With r2SCAN, we obtain for Ir$_4$NiCu (space group P3m1) a ΔH$_f$ of 0.10 eV per atom.
With PBEsol, we obtain for La$_4$Ge$_2$SSe (space group Imma) (Imma-ordered, unlike-pair fraction 62%) an average volume per atom of 27.7 Å³ per atom.
Calculations on CsLaTa$_2$O$_6$ (space group Fm-3m) with MACE-MPA-0 (machine-learned potential) (remark: without LO-TO splitting) yield a highest phonon wavenumber at q = 0 (without LO–TO splitting) of 694 cm^-1.
Calculations on BaRu$_2$SnO$_6$ (space group P4/mmm) with r2SCAN yield a net magnetization of 0.43 μB/atom.